crystal	space group	system	method	remark	result
AuCoSe₄(010)	P2₁/c, monoclinic	9.0 Å slab	DFT (r2SCAN)	-	density of states within about 0.2 eV of the Fermi level 0.563 states/eV per atom
VScB₂	Pmn2₁, orthorhombic	-	PET-OMAD-S (machine-learned potential)	without LO-TO splitting	top optical phonon 758 cm⁻¹